wurtzite CoO(0001) with 5.7 bridging OH per nm² (a model of cobalt's native oxide), tricarbonyl(trimethylenemethane)ruthenium adsorbed on a full inhibitor layer of ethanol (bound by EtOH + OH* → C2H5O* + H2O; 5.7 per nm²), 1.40 nm² cell by HSE06-D3(BJ)//r2SCAN+rVV10 (remark: not checked against measurements) → molecular ΔE_ads (negative for binding) -0.37 eV
Cl-covered m-HfO2(-111) (terminal: 2.3 nm⁻², bridging: 6.9 nm⁻²), Mo(CO)6 adsorbed, supercell area of 1.31 nm² by rev-vdW-DF2//r2SCAN+rVV10 (remark: not checked against measurements; includes the strain of a crowded layer) → molecular ΔE_ads (negative for binding) -0.39 eV